Simulation summary

ordered Sr0.5Ca0.5H2 in Pmn2_1; PBE+D3(BJ); V/N: 13.0 Å3/atom
tetragonal MgF2, -4.5% [100] uniaxial strain; SevenNet-0 (machine-learned potential); E_strained − E_unstrained: 5.782 meV atom⁻¹; stress along the uniaxial loading direction (positive for tension): -3.510 GPa
hcp Cd, biaxial ε∥ = -3%, (10-10) plane; revPBE+D3(BJ); computed energy gap: 0.00 eV; vs measured: unstrained Cd (P63/mmc): band gap 0 eV (a metal, no gap)
Sn11Ga in Cm, -2.4% (001) biaxial strain, out-of-plane dimension fixed; PBE+D3(BJ); electronic density of states near the Fermi level (within about 0.4 eV): 0.444 states/eV per atom
TaAs in Fm-3m; SCAN; electronic density of states near the Fermi level (within about 0.2 eV): 0.763 states/eV per atom
Be2Zn2S3Se in P3m1; DFT-PBE; V/N: 18.1 Å3/atom
InN in P6_3/mmc; revPBE (remark: doubtful: it includes the strain energy of another functional's geometry); E − EWZ: 392.2 meV atom⁻¹
VNb3O8 in C222; DFT (LDA); electronic density of states near the Fermi level (within about 0.4 eV): 0.332 states/eV per atom; maximum local spin moment: 0.045 μB
fluorite-type CoSi2 in Fm-3m, +1.6% biaxial strain in the (001) plane, other dimensions held; rev-vdW-DF2 (remark: without LO-TO splitting); highest phonon wavenumber at q = 0 (without LO–TO splitting): 317 cm⁻¹
In6O in R-3m; DFT (r2SCAN); formation energy from the elements: -0.25 eV atom⁻¹
WTaNbMo3 in Cmm2; DFT (r2SCAN); electronic density of states near the Fermi level (within about 0.2 eV): 0.488 states/eV per atom
C2Si in P3m1, biaxial ε∥ = -3.6%, (0001) plane; CHGNet 0.3.0 (machine-learned potential); E_strained − E_unstrained: 34.18 meV atom⁻¹; average of the two in-plane principal stresses (tension taken as positive): -19.11 GPa